With r²SCAN+rVV10, we obtain for HF-modified GaN(0001) (1.9 HF adsorbed per nm², top Ga initially 75% NH₂-capped and 25% NH₃-capped) (surface area of 1.05 nm² per cell) (remark: from a provisional projection; the polar slab has an unscreened field) an arithmetic mean of the F-Ga ICOHP over added F atoms bonded to 1 Ga of -6.04 eV and an ICOBI_avg (F–Ga) for added F with 1 F–Ga bonds of 0.52.